Simulation summary

* monoclinic Nb$_2$Mo$_4$IrAl (Pm, monoclinic), neutral Nb vacancy (site 1 of 2), 32-atom cell: DFT-PBEsol density of states within about 0.4 eV of the Fermi level 0.921 states/eV per atom
* hexagonal Fe$_3$GaSn$_2$ (P6/mmm, hexagonal), neutral Sn vacancy, 36-atom cell, from the pure elements: DFT (r2SCAN) (remark: doubtful) formation energy 1.94 eV